Formula & Symmetry & Case & Functional & Remark & Result \\
\hline
Cd5Zn5S8Se2 & Cm, no. 8 & bismuth replacing selenium (BiSe) (site 2 of 2), sublattice concentration 1/4 & PBEsol & doubtful & net spin magnetic moment per cell 0.333 μB; maximum site-projected spin moment 0.079 μB \\
Pd2Ni & I4/mmm, no. 139 & neutral interstitial hydrogen (H_i), 27-site supercell & r2SCAN & - & net spin magnetic moment per cell 14.57 μB \\
RbK2IrH6 & Fm-3m, no. 225 & neutral hydrogen vacancy defect (VH), 30-site supercell & mBJ & - & net spin magnetic moment per cell 1 μB; maximum site-projected spin moment 0.318 μB \\
Sn3Br2I4 & P-3m1 & Sb substituting for Sn (next to 3 Br and 3 I), 1 in 12 & TM & doubtful: the moment doesn't fit the electron count, so bands are partly filled on this k-mesh & net spin magnetic moment per cell 0.556 μB; maximum site-projected spin moment 0.156 μB \\
Nb2VPd9 & P4/mmm, no. 123 & neutral niobium vacancy defect (Va_Nb), 24-site supercell & r2SCAN & - & net spin magnetic moment per cell 3.407 μB; maximum site-projected spin moment 2.027 μB \\
tetragonal barium molybdate & - & zirconium replacing molybdenum (ZrMo), sublattice concentration 1/4 & r2SCAN & - & net spin magnetic moment per cell 2 μB; maximum site-projected spin moment 0.721 μB \\
orthorhombic perovskite zinc metagermanate & - & phosphorus replacing zinc (PZn), 25% P-doped & r2SCAN & - & net spin magnetic moment per cell 1 μB; maximum site-projected spin moment 0.189 μB \\
In7AlP7As & Pm, no. 6 & neutral indium vacancy defect (VIn) (site 4 of 7), 32-site supercell & PBEsol & doubtful & net spin magnetic moment per cell 0.223 μB; maximum site-projected spin moment 0.038 μB \\
titanium dioxide-B & - & bismuth replacing titanium (BiTi) (5-fold site), sublattice concentration 1/12 & PBEsol+U & - & net spin magnetic moment per cell 0.999 μB; maximum site-projected spin moment 0.182 μB \\
LaAlTa2O8 & Cm, no. 8 & fluorine replacing oxygen (FO) (site 4 of 8), 6.25% F-doped & r2SCAN & doubtful & net spin magnetic moment per cell 0.333 μB; maximum site-projected spin moment 0.060 μB \\
In4P3Sb & R3m & neutral P vacancy (site 3 of 3), 32-atom cell & r2SCAN+D3(BJ) & doubtful & net spin magnetic moment per cell 0.481 μB; maximum site-projected spin moment 0.077 μB \\
Li2FeBr4 & Cmmm & Cr substituting for Fe, 1 in 4 & HSE06 & - & net spin magnetic moment per cell 16 μB; maximum site-projected spin moment 3.729 μB \\
Ra2ZrSnO6 & Fm-3m, no. 225 & neutral zirconium vacancy defect (VZr), 40-site supercell & r2SCAN & - & net spin magnetic moment per cell 4 μB; maximum site-projected spin moment 0.350 μB \\
RbH4VO2F4 & C2/c, no. 15 & neutral oxygen vacancy defect (Va_O), 24-site supercell & PBEsol & - & net spin magnetic moment per cell 4 μB; maximum site-projected spin moment 1.604 μB \\
MgInCl3 & Pm-3m, no. 221 & neutral magnesium antisite on the indium site (MgIn), 40-site supercell & PBEsol & doubtful: the cell's symmetry or starting geometry may have kept it from a lower structure & net spin magnetic moment per cell 1 μB; maximum site-projected spin moment 0.649 μB \\
TaO2F (tantalum dioxyfluoride) & Imma, no. 74 & neutral fluorine vacancy defect (VF), 32-site supercell & r2SCAN & doubtful & net spin magnetic moment per cell 0.329 μB; maximum site-projected spin moment 0.045 μB \\
Mg3Cd3SSe5 & Cm & Bi substituting for Mg (site 2 of 3), 1 in 9 & AM05 & doubtful: the moment doesn't fit the electron count, so bands are partly filled on this k-mesh & net spin magnetic moment per cell 0.773 μB; maximum site-projected spin moment 0.263 μB \\
ordered Mg0.5Zn0.5Se & Cm, no. 8 & neutral magnesium vacancy defect (VMg) (site 2 of 4), 32-site supercell & BEEF-vdW & - & net spin magnetic moment per cell 1.991 μB; maximum site-projected spin moment 0.310 μB \\
Rb2HgO2 & I4/mmm, no. 139 & lithium replacing mercury (LiHg), sublattice concentration 1/9 & PBEsol & - & net spin magnetic moment per cell 1 μB; maximum site-projected spin moment 0.339 μB \\
La2TaNbO8 & P2, no. 3 & zirconium replacing lanthanum (ZrLa) (site 1 of 2), sublattice concentration 1/4 & PBEsol & - & net spin magnetic moment per cell 0.954 μB; maximum site-projected spin moment 0.559 μB \\
ScIn2N3 & P3m1, no. 156 & neutral indium vacancy defect (VIn) (site 2 of 2), 24-site supercell & TM & - & net spin magnetic moment per cell 3 μB; maximum site-projected spin moment 0.489 μB \\
LaMnGe & P4/nmm & neutral Ge vacancy, 24-atom cell & HSE06 & - & net spin magnetic moment per cell 28.59 μB; maximum site-projected spin moment 3.982 μB \\
CsRbTl2I4 & P2/m, no. 10 & lead replacing thallium (PbTl) (site 1 of 2), sublattice concentration 1/8 & PBEsol & - & net spin magnetic moment per cell 1 μB; maximum site-projected spin moment 0.414 μB \\
Sr2Ti3O8 & C2/m, no. 12 & scandium replacing titanium (ScTi) (site 2 of 2), sublattice concentration 1/6 & r2SCAN-L & - & net spin magnetic moment per cell 1 μB; maximum site-projected spin moment 0.171 μB \\
6H-Ba3SrTa2O9 & - & neutral barium vacancy defect (VBa) (12-fold site), 30-site supercell & LDA & doubtful: the moment doesn't fit the electron count, so bands are partly filled on this k-mesh & net spin magnetic moment per cell 1.691 μB; maximum site-projected spin moment 0.504 μB \\
GeS2 (germanium disulfide) & Fdd2, no. 43 & iridium replacing germanium (IrGe) (site 1 of 2), 16.7% Ir-doped & r2SCAN & - & net spin magnetic moment per cell 1 μB; maximum site-projected spin moment 0.388 μB \\
K3CaHP2O8 & C2/m, no. 12 & neutral calcium vacancy defect (VCa), 60-site supercell & LDA & - & net spin magnetic moment per cell 1.998 μB; maximum site-projected spin moment 0.174 μB \\
In3Al5N8 & Cm & Pb substituting for Al (site 4 of 5), 1 in 10 & rSCAN & doubtful: the moment doesn't fit the electron count, so bands are partly filled on this k-mesh & net spin magnetic moment per cell 0.889 μB; maximum site-projected spin moment 0.192 μB \\
VMo2TaS8 & P-6m2, no. 187 & neutral tantalum self-interstitial (Ta_i), 36-site supercell & HSE06+D3(BJ) & - & net spin magnetic moment per cell 5.085 μB; maximum site-projected spin moment 1.210 μB \\
KAgZrF6 & P312, no. 149 & neutral potassium self-interstitial (K_i), 27-site supercell & OFR2 & - & net spin magnetic moment per cell 1 μB; maximum site-projected spin moment 0.201 μB \\
chalcopyrite zinc germanium arsenide & - & manganese replacing germanium (MnGe), sublattice concentration 1/8 & r2SCAN & - & net spin magnetic moment per cell 3.064 μB; maximum site-projected spin moment 3.764 μB \\
GeSb2Te4 (GST124) & R3m, no. 160 & manganese replacing antimony (MnSb) (site 2 of 2), sublattice concentration 1/8 & r2SCAN+rVV10 & doubtful: the moment doesn't fit the electron count, so bands are partly filled on this k-mesh & net spin magnetic moment per cell 4.889 μB; maximum site-projected spin moment 4.493 μB \\